Calculated properties

Task: estimate the HSE06 hybrid DFT result for Ti(B) in BN (boron nitride) in F-43m (charge 0, spin 1/2, about D2d symmetry, nucleus: B with 4 N at 1.56 to 1.57 Å, 3.61 Å from the atom with the most spin, mean of 4 alike) (remark: in a test radical the isotropic part was over 25% off the all-electron value).
Answer: boron-11 hyperfine tensor eigenvalue closest to zero -0.44 MHz, intermediate-magnitude principal value of the ¹¹B hyperfine tensor -0.46 MHz, largest-magnitude principal value of the ¹¹B hyperfine tensor 1.32 MHz and core-polarization contribution to the ¹¹B isotropic hyperfine coupling constant 0.01 MHz